Calculated properties

With HSE06, we obtain for the (1 0 0) facet of tetragonal MgTe in No. 136 (7.8 Å thin film) a mean nearest-neighbour distance of 2.760 Å, a separation of the film's two opposite outermost atomic planes of 3.721 Å and a min. internuclear distance of 2.760 Å. Calculations on the (1 1 0) facet of tetragonal ZrTiPdIn in No. 99 (12.8 Å thin film) with r²SCAN yield a mean nearest-neighbour distance of 2.764 Å, a separation of the film's two opposite outermost atomic planes of 11.17 Å and a min. internuclear distance of 2.571 Å. Calculations on the (100) surface of La3Pd in Pnma (10.8 Å film) with r²SCAN yield a mean nearest-neighbour distance of 2.922 Å, a separation of the film's two opposite outermost atomic planes of 10.05 Å and a min. internuclear distance of 2.786 Å. With r²SCAN, we obtain for the (100) surface of Au3InAl in P21/m (10.8 Å film) a mean nearest-neighbour distance of 2.656 Å, a separation of the film's two opposite outermost atomic planes of 10.59 Å and a min. internuclear distance of 2.563 Å.